Formula; Case; Theory; Remark; Result
the reaction Al(CH3)Cl* → AlCl* + CH3* on Rh(111); -; rev-vdW-DF2; this method puts whole depositions too far uphill; reaction energy (each species adsorbed separately) -0.15 eV
clean Mo(110) surface; "reaction Ru(tmm)(CO)3 → C7H5O3Ru* + H* (by C-H scission; Ru(tmm)(CO)3 = tricarbonyl(trimethylenemethane)ruthenium) at a full inhibitor layer of butanal (bound by butanal → C4H7O* + ½ H2; 5.9 per nm²), less one molecule per cell,, 1.54 nm² periodic slab model"; r2SCAN+rVV10; "not checked against measurements; the inhibitors move aside, over an unknown barrier"; reaction energy (from the separated reactants to the adsorbed products) -0.25 eV
reaction Ir(EtCp)(cod)* → Ir(cyclo[C(CHCH3)CHCHCHCH])(cod)* + H* on Si-terminated IrSi(011) (axes b < a < c); cod: 1,5-cyclooctadiene; optB88-vdW//rev-vdW-DF2; this method puts whole depositions too far uphill; reaction energy (each species adsorbed separately) -0.88 eV
2×1-reconstructed Si(001) with a single atomic layer of Ge at the surface, otherwise H-saturated; reaction Cl* + H* → HCl(g) (recombinative desorption) at neighbouring atoms of two dimers in one row (Ge-Cl and Ge-H), 2.36 nm² simulation cell; rev-vdW-DF2//r2SCAN+rVV10; not checked against measurements; reaction energy (to the separated products) 2.24 eV
surface reaction CHCHO(ads) + O(ads) → CHCO(ads) + OH(ads) on W(110); -; RPBE//rev-vdW-DF2; not checked against measurements; reaction energy (each species adsorbed separately) 0.60 eV
O-precovered Ru(0001) (0.25 ML, hcp hollows, 2×2 overlayer); reaction AlMe3 → AlMe2* + Me* (dissociative adsorption), 1.01 nm² simulation cell; RPBE//r2SCAN+rVV10; not checked against measurements; reaction energy (from the separated reactants to the product) -0.39 eV
reaction Al(N(CH3)2)(Cp)* → Al(Cp)* + N(CH3)2* on Al-terminated θ-CuAl2(001); -; optB88-vdW//rev-vdW-DF2; this method puts whole depositions too far uphill; reaction energy (each species adsorbed separately) 0.66 eV
4H-SiC(000-1), otherwise H-terminated; "reaction SiHCl(g) → SiHCl* (addition to dangling bonds; one Si atom bonds to the bare site) at a bare C atom, co-adsorbed H on an adjacent C, slab supercell with 0.98 nm² surface area per side"; RPBE//r2SCAN+rVV10; not checked against measurements; reaction energy (from the separated reactants to the product) -2.20 eV
amorphous Al2O3 film surface with an areal OH density of 7.2/nm²; "reaction C6H6O3P* + H* → C6H6 + HO3P* at a full inhibitor layer of phenylphosphonic acid (bound by PhPO3H2 + OH* → PC6H6O3* + H2O; 3.6 per nm²), 1.11 nm² periodic slab model"; optB88-vdW//r2SCAN+rVV10; "r2SCAN+rVV10 missed its lab check on layers' densities and losses; one patch of a glass that a learned potential made; the slab has a lower form"; "reaction energy (to the adsorbed products) -0.23 eV; reaction energy (to the separated products) 0.44 eV; desorption energy of the gaseous product 0.67 eV"
ZrO2 glass; reaction Zr-O + H2 → Zr-H + H-O of one molecule with one Zr-O bond, on average for 3 bonds taken as representative; rev-vdW-DF2 on r2SCAN+rVV10 geometries; "the same calculation in r2SCAN+rVV10 missed its lab check on reaction energies; a learned potential made the glass; the search is unsure in glasses with a metal; at some sites the attacked bond doesn't fully break"; reaction energy (from the free gas and the empty glass, negative if favourable) 1.51 eV
defective α-AlF3(01-12) surface with one AlF3 added as an ad-unit; ligand transfer F* + HCOOH → HCOO* + HF, which hands HCOO to the added Al atom (originally bonded to 5 F), in-plane supercell area: 1.92 nm2; rev-vdW-DF2//r2SCAN+rVV10; "not checked against measurements; the product has a lower form"; "reaction energy (from the separated reactants to the separated products) 0.55 eV; desorption energy of the gaseous product 1.40 eV"
AlHF(ads) → AlH(ads) + F(ads) on Al-terminated Al3Ta(110); -; r2SCAN+rVV10//rev-vdW-DF2; this method puts whole depositions too far uphill; reaction energy (each species adsorbed separately) 0.78 eV
TiN(111) surface with a full O monolayer at bulk-continuation N sites, one in three O present as O-H; reaction O-H* + Mo(NMe2)4 → O-Mo(NMe2)3* + HNMe2 (Mo(NMe2)4 = tetrakis(dimethylamido)molybdenum), 0.93 nm² periodic slab model; optB88-vdW//r2SCAN+rVV10; not checked against measurements; reaction energy (from the separated reactants to the separated products) -1.86 eV
dissociation of cyclo[CH(SiH2)CHCHCHCH]* into cyclo[CH(SiH)CHCHCHCH]* and H* on the Si-terminated (011) surface of MnP-type RhSi (axes b < a < c); -; r2SCAN+rVV10//rev-vdW-DF2; not checked against measurements; reaction energy (each species adsorbed separately) 0.16 eV
the reaction N(CH3)3* → CH3N(CH2)CH3* + H* on Al/Sc-terminated Al3Sc(111); -; RPBE//rev-vdW-DF2; not checked against measurements; reaction energy (each species adsorbed separately) 0.23 eV
CH3CHCH3(ads) → CH3CHCH2(ads) + H(ads) on Al-terminated Al3Ti(110); -; rev-vdW-DF2; not checked against measurements; reaction energy (each species adsorbed separately) 0.51 eV
amorphous HfO2 with 6.7 OH per nm²; "reaction O-H* + Ru(tmm)(CO)3 → O-Ru(CO)3(tmm·H)* (Ru(tmm)(CO)3 = tricarbonyl(trimethylenemethane)ruthenium) at a full inhibitor layer of (dimethylamino)trimethylsilane (bound by SiMe3(NMe2) + H* → SiC3H9* + C2H7N; 2.5 per nm²), 1.19 nm² cell"; ωB97M-V//r2SCAN+rVV10; "not checked against measurements; one patch of a glass that a learned potential made"; reaction energy (from the separated reactants to the adsorbed products) 0.25 eV
*SiH3F → *SiH3 + *F on the Ni/Si-terminated NiSi(111) facet; -; RPBE//rev-vdW-DF2; not checked against measurements; reaction energy (each species adsorbed separately) -1.22 eV
amorphous Si3N4 with 4.3 NH2 and 4.3 NH per nm²; etch step (*N)3SiF + HF(g) + NH3(g) → (*N)2SiF2 + *NH + NH3(g) (HF breaking the Si-N back bond, with NH3 as the proton's relay), at the Si that starts bonded to F at 1.60, N at 1.73, N at 1.76 and N at 1.78 Å, whose 1.73 Å bond breaks, 1.16 nm² cell; HSE06-D3(BJ)//r2SCAN+rVV10; "not checked against measurements; its edge-sharing tetrahedra may be unusually reactive; one patch of a glass that a learned potential made; one site of one small amorphous model; other bonds change too; the surface is metastable, as it has a lower form"; "reaction energy (from the separated reactants to the separated products) -0.20 eV; reaction energy (from the separated reactants to the adsorbed products, before desorption) -0.67 eV"
TiCl3_ads → TiCl2_ads + Cl_ads on silicon-terminated TiSi2(111) with the C54 structure; -; optB88-vdW//rev-vdW-DF2; this method puts whole depositions too far uphill; reaction energy (each species adsorbed separately) 0.16 eV
clean Si(001) 2×1; reaction SiH4(g) → SiH3* + H* (dissociative adsorption) at neighbouring atoms of two dimers in one row (bare Si and bare Si), 2.36 nm² simulation cell; r2SCAN+rVV10; "not checked against measurements; a state with two lone dangling bonds may have a lower, spin-polarized form"; reaction energy (from the separated reactants to the product) -2.14 eV
α-cristobalite SiO2(101) with 4.9 single silanols per nm²; reaction OH* + BuSH → SBu* + H2O (BuSH = butanethiol), 1.63 nm² cell; ωB97M-V//r2SCAN+rVV10; "not checked against measurements; the gaseous product is hardly bound there"; reaction energy (from the separated reactants to the adsorbed products) 0.38 eV
InGaZnO4 glass; reaction Ga-O + H2 → Ga-H + H-O of one molecule with one Ga-O bond, one site chosen for a low-lying TS, bond length 1.89 Å, attacked Ga neighbors: 5 O, leaving O neighbors: 2 Ga + 1 Zn, angles to the bond: 96°, 149°; r2SCAN+rVV10; "this method missed its lab check on reaction energies; a learned potential made the glass; other bonds change too; the search is unsure in glasses with a metal; reducing the cations instead may be far more favourable; the attacked bond doesn't fully break"; reaction energy (from the free gas and the empty glass, negative if favourable) -0.05 eV
surface reaction CH3CH2OH(ads) + Cl(ads) → CH3CH2O(ads) + HCl(ads) on Co(0001); -; r2SCAN+rVV10//rev-vdW-DF2; not checked against measurements; reaction energy (each species adsorbed separately) 1.01 eV
AlH(CH3)2Cl* + RuCl(CO)3* → Ru(CH3)Cl(CO)3* + AlH(CH3)Cl* step on the (100) surface of RuAl with Al termination; -; rev-vdW-DF2; this method puts whole depositions too far uphill; reaction energy (each species adsorbed separately) 0.87 eV
the reaction Mo(CH3C(CH2)(CH3)N)((CH3)3CN)* → Mo((CH3)3CN)* + CH3C(CH2)(CH3)N* on Si-terminated hexagonal MoSi2(10-11); -; rev-vdW-DF2; this method puts whole depositions too far uphill; reaction energy (each species adsorbed separately) 0.12 eV
the reaction cyclo[C(CH3)(SiH3)CHCHCHCH]* → cyclo[C(CH3)(SiH2)CHCHCHCH]* + H* on Sc/Si-terminated ScSi(010) (axes c < a < b); -; rev-vdW-DF2; "not checked against measurements; the program warned about an electronic state"; reaction energy (each species adsorbed separately) -0.12 eV
bond scission of adsorbed CH3CHOH that gives CH2CHOH* and H* on copper (111); -; RPBE//rev-vdW-DF2; not checked against measurements; reaction energy (each species adsorbed separately) -0.02 eV
*AlH(CH3)Cl → *AlH(CH3) + *Cl on the Al/Co-terminated CoAl(110) facet; -; optB88-vdW//rev-vdW-DF2; this method puts whole depositions too far uphill; reaction energy (each species adsorbed separately) -0.24 eV
the reaction Rh(CH2CHCH2)2* + H* → Rh(CH2CHCH2)* + CH3CHCH2* on Al/Rh-terminated RhAl(110); -; rev-vdW-DF2; this method puts whole depositions too far uphill; reaction energy (each species adsorbed separately) 0.21 eV
Si2N2O glass; reaction Si-O + HCl → Si-Cl + H-O of one molecule with one Si-O bond, one representative site, d(Si–O) = 1.64 Å, ∠Si–O–Si = 126°, attacked Si bound to 1 O + 3 N, leaving O to 2 Si; r2SCAN+rVV10; "this method missed its lab check on reaction energies; a learned potential made the glass; other bonds change too"; reaction energy (from the free gas and the empty glass, negative if favourable) 1.15 eV
decomposition of surface-bound SiI3N(CH3)2 to surface-bound N(CH3)2 and SiI3 on silicon-terminated TaSi2(10-12); -; RPBE//rev-vdW-DF2; not checked against measurements; reaction energy (each species adsorbed separately) -1.06 eV